1. LiCl (space group F-43m): r²SCAN upper limit of the electrochemical stability window vs. Li 4.13 V, reduction limit V_red (vs. Li) 0.00 V, specific capacity for lithium removal in the first oxidation step 632 mAh/g, specific capacity for the first step of reduction by lithium 0 mAh/g
2. Li2BaCl4 (space group I422): r²SCAN (remark: the crystal is unstable) upper limit of the electrochemical stability window vs. Li 3.96 V